According to r²SCAN, the Ta-Pd-Sn compound TaPd12Sn3 (space group No. 123) has a field gradient Vzz (Ta) of 1.68 ×10²¹ V/m², a field gradient's asymmetry (Ta) of 0.00, a quadrupole coupling size (Ta) of 129 MHz and a highest NQR line (Ta) of 27.6 MHz.

According to r²SCAN, the La-Cu-Ga compound La3CuGa2 (space group No. 62) has a formation energy of -0.49 eV per atom.

According to r²SCAN, the Gd-Pt-In compound GdPt2In (space group No. 194) has a states at Fermi level with spin-orbit coupling of 0.49 per eV per atom.

At the HSE level, K3Cu3Nb2S8 (potassium copper niobium sulfide) (space group No. 15) shows a calculated band gap of 2.86 eV.

At the r²SCAN level, Ni2InSe3 (space group P-3m1) shows a log moment slope with log volume of 0.40 and a hydrostatic bulk modulus of 62.8 GPa.

At the r²SCAN+U level, CrPaAsO6 (space group No. 163) shows a magnetic moment of 0.24 μB per atom.

At the r²SCAN+rVV10 level, Nb2Se9 (space group C2/c) shows a mean Bader charge (Nb) of 1.50 e and a mean Bader charge (Se) of -0.33 e.

At the r²SCAN level, the Cr-Mn-Co compound CrMnCo4 (space group No. 12) shows a quadrupole coupling size (Mn) of 29.7 MHz and a highest NQR line (Mn) of 8.84 MHz.

According to r²SCAN, RbAlF4 (rubidium aluminum fluoride) (space group No. 59) has an electron mass (along a) of 0.50 m_e, an electron mass (along b) of 0.50 m_e and an electron mass (along c) of 0.51 m_e.

According to HSE, K3In(IO3)6 (space group No. 2) has a calculated least direct gap of 4.76 eV, a calculated band gap with spin-orbit coupling of 4.64 eV and a calculated least direct gap with spin-orbit coupling of 4.72 eV.

At the r²SCAN+U level, SrPaMo2O8 (strontium protactinium molybdenum oxide) (space group No. 82) shows an electron density of states mass of 8.8 m_e, an effective density of conduction states at 300 K of 6.5e+20 per cm³, a distance to the next conduction band of its spin of 0.23 eV, a distance to the conduction bottom of the other spin of 0.33 eV, a hole mass of 5.1 m_e and a hole density of states mass of 8.3 m_e.

According to r²SCAN shifted to the HSE06 gap, Na2NpTaN4 (sodium neptunium tantalum nitride) (space group No. 10) has a refractive index at 589 nm (nearly perpendicular to the ab plane) of 2.28, a refractive index at 589 nm (at 5° from a) of 3.20 and a refractive index at 589 nm (along b) of 3.70.

At the r²SCAN level, L21 Fe2TiGa shows a site moments (Fe) of 2.56 μB and a site moments (Ti) of -0.93 μB.

At the r²SCAN shifted to the HSE06 gap level, Cs3SbF8 (space group No. 186) shows a refractive index at long wavelengths of 1.49, an electronic permittivity of 2.23, a refractive index at 589 nm of 1.50, a birefringence at long wavelengths of 0.003, a birefringence at 589 nm of 0.003 and a Abbe number of 78.

At the r²SCAN level, V6RuGe (vanadium ruthenium germanide) (space group No. 200) (remark: metallic, and in good metals electrons carry most of the heat) shows a bulk over shear modulus of 2.29, a longitudinal sound speed of 6.77 km/s, a transverse sound speed of 3.55 km/s, a mean sound speed of 3.97 km/s, a Debye temperature of 499 K and a minimum lattice thermal conductivity of 1.4 W/(m K).

According to HSE, BaLaAuTeS2 (space group No. 63) has a calculated least direct gap of 1.72 eV, a calculated band gap with spin-orbit coupling of 1.65 eV and a calculated least direct gap with spin-orbit coupling of 1.67 eV.

At the r²SCAN level, the Ca-Ir-Al compound CaIr6Al12 (space group No. 166) shows a bulk modulus of 127 GPa.

At the r²SCAN+rVV10 level, Ba2PdPH (space group No. 11) shows an electrons per atom (filled shells, Ba 5p) of 6.0, a band centre from the valence band top (filled shells, Ba 5p) of -13.90 eV, an electrons per atom (filled shells, Pd 4d) of 9.5, a band centre from the valence band top (filled shells, Pd 4d) of -2.99 eV, an electrons per atom (filled shells, P 3p) of 4.7 and a band centre from the valence band top (filled shells, P 3p) of -2.16 eV.

At the r²SCAN level, Ca6PdIn5 (space group Immm) shows a colour CIELAB (L*) of 79, a colour CIELAB (a*) of 3, a colour CIELAB (b*) of 3 and a colour CIELAB (C*) of 4.

At the r²SCAN level, Hf2TaSi2 (hafnium tantalum silicide) (space group No. 127) shows an interband ε2 (3 eV) of 14 and an interband ε2 (5 eV) of 11.

At the r²SCAN+U level, rutile-type CrO2 shows a reflectance (450 nm) of 16 %, a reflectance (550 nm) of 13 %, a reflectance (633 nm) of 14 % and a reflectance (650 nm) of 17 %.

According to r²SCAN, Cu4GeP10 (space group No. 160) has a mean Bader basin volume (Cu) of 15.6 Å³, a mean Bader basin volume (Ge) of 21.8 Å³ and a mean Bader basin volume (P) of 18.6 Å³.

According to r²SCAN, Ag3SiS4 (space group No. 121) has a formation energy of -0.36 eV per atom.

At the r²SCAN+rVV10 level, RbInP2S7 (space group No. 5) shows a nearest neighbours (P–S) of 2.01 Å, a nearest neighbours (In–S) of 2.60 Å and a nearest neighbours (Rb–S) of 3.43 Å.